First-principles data

pyrochlore scandium disilicate [Fd-3m] (-3% biaxial strain parallel to (111)) was studied in DFT-LDA, where its calculated E<sub>g</sub> equals 3.55 eV.
Within GGA-PBEsol, orthorhombic PtAgCuAl<sub>3</sub> intermetallic [Pmm2] (remark: without LO-TO splitting) is found to have a highest Γ-point phonon frequency of 332 cm^-1.
WMo2Ta [P4/mmm] was studied in r2SCAN meta-GGA, where its elastic Debye temperature θ<sub>D</sub> equals 382.7 K.
Within optB88-vdW, HfSn2S5Se [Cm] (-1.5% uniaxial strain along [001]) is found to have a calculated E<sub>g</sub> of 0.26 eV.
trigonal indium aluminum nitride (InAl<sub>2</sub>N<sub>3</sub>) [P3m1] was studied in r2SCAN meta-GGA (remark: without LO-TO splitting), where its highest Γ-point phonon frequency equals 804 cm^-1.
Mg2ZrPt3 [P4/mmm] was studied in HSE06 hybrid DFT, where its ΔE<sub>f</sub> equals -1.01 eV per atom.
rhombohedral CaZn<sub>2</sub>SO<sub>6</sub> [R-3] was studied in r2SCAN meta-GGA, where its ΔE<sub>f</sub> equals -1.65 eV per atom.
monoclinic MgCd<sub>3</sub>STe<sub>3</sub> [Pm] was studied in HSE06 hybrid DFT, where its calculated E<sub>g</sub> equals 1.32 eV.
Within DFT-LDA, trigonal rubidium gold telluride (RbAu<sub>3</sub>Te<sub>2</sub>) [P-3m1] (remark: doubtful: it relaxed to a cell whose proportions differ from the given one's by over 8%) is found to have a frequency of the lowest Γ-point optical mode (negative values denote imaginary frequencies) of 21.07 cm^-1, a direction-averaged optical dielectric constant of 9.759, a long-wavelength index of refraction (isotropic average) of 3.124 and an optical birefringence (extraordinary minus ordinary) of -0.460.
orthorhombic ordered Si<sub>0.5</sub>Ge<sub>0.5</sub> [Pmma] was studied in PBEsol on HSE06 bands with spin–orbit coupling (remark: doubtful), where its isotropically averaged electron mobility μ<sub>e</sub> at 300 K equals 636.6 cm2/V·s, its mean μ<sub>e</sub> in the strained plane at 300 K equals 745.1 cm2/V·s, its μ<sub>e</sub>,⊥(300 K) along the strain-plane normal equals 419.7 cm2/V·s, its directionally averaged hole mobility at 300 K equals 2645 cm2/V·s, its mean mobility of holes parallel to the strained plane at 300 K equals 3621 cm2/V·s and its μ<sub>h</sub>,⊥ (⊥ to strained plane, T = 300 K) equals 694.5 cm2/V·s.
Within SevenNet-l3i5 (machine-learned potential), trigonal magnesium yttrium nickel phosphide (MgYNi<sub>2</sub>P<sub>2</sub>) [P-3m1] is found to have a ΔE<sub>f</sub> of -0.93 eV per atom.
rhombohedral niobium nitride (Nb<sub>3</sub>N<sub>2</sub>) [R-3c] was studied in HSE06 hybrid DFT, where its frequency of the lowest Γ-point optical mode (negative values denote imaginary frequencies) equals 169.6 cm^-1.
Within SevenNet-0 (machine-learned potential), monoclinic ordered InP<sub>0.4</sub>As<sub>0.6</sub> [C2] is found to have an elastic Debye temperature θ<sub>D</sub> of 217.7 K.
Within r2SCAN meta-GGA, tetragonal TiZn intermetallic [P4/nmm] (remark: without LO-TO splitting) is found to have a highest Γ-point phonon frequency of 277 cm^-1.
Within r2SCAN meta-GGA, tetragonal RbNa<sub>2</sub>SbO<sub>4</sub> [I-42m] (+3% biaxial strain parallel to (001)) is found to have a lattice constant a of 6.130 Å, a lattice parameter c of 7.440 Å, a crystallographic density D<sub>x</sub> of 3.768 g/cm³, an avg. NN distance r<sub>NN</sub> of 2.150 Å, a distance from rubidium to the closest atom in its first coordination shell of 2.968 Å and a longest Rb bond length in the first coordination shell of 3.082 Å.
rhombohedral Zr<sub>2</sub>BTe [R-3m] was studied in r2SCAN meta-GGA (remark: without LO-TO splitting), where its highest Γ-point phonon frequency equals 499 cm^-1.
rhombohedral Ru<sub>2</sub>CoAl<sub>4</sub> intermetallic [R-3m] (uniaxial [11-20] strain of -2%) was studied in GGA-PBEsol (remark: without LO-TO splitting), where its highest Γ-point phonon frequency equals 367 cm^-1.
cubic Ba<sub>4</sub>TeO<sub>3</sub> [Pm-3m] was studied in GGA-PBEsol (remark: doubtful: the cell and its end members may not have kept one structure), where its energy of mixing ΔE<sub>mix</sub> (reference states: BaO and BaTe, both in space group Fm-3m) equals 531.9 meV atom⁻¹.
orthorhombic ordered Mg<sub>0.5</sub>Hg<sub>0.5</sub>S [Pmn2<sub>1</sub>] was studied in r2SCAN-L, where its ΔE<sub>f</sub> equals -0.84 eV per atom.
Within GGA-PBEsol, orthorhombic tungsten niobium carbide (WNbC<sub>2</sub>) [Pmm2] is found to have a frequency of the lowest Γ-point optical mode (negative values denote imaginary frequencies) of 174.6 cm^-1.
Within r2SCAN+rVV10, Cu2PbO2 [C2/c] is found to have a ΔE<sub>f</sub> of -0.81 eV per atom.
Within DFT-LDA, orthorhombic LaSbS<sub>2</sub>F<sub>2</sub> [Pmn2<sub>1</sub>] (remark: doubtful: it includes the strain energy of another functional's geometry) is found to have a ΔE<sub>f</sub> of -2.30 eV per atom.
Within SevenNet-0+D3(BJ) (machine-learned potential), Bi2Sb2S2Te3Se [Cm] is found to have a V/N of 29.0 Å3/atom.
Within GGA-PBEsol, NbCo2Pt [Fm-3m] (remark: without LO-TO splitting) is found to have a highest Γ-point phonon frequency of 185 cm^-1.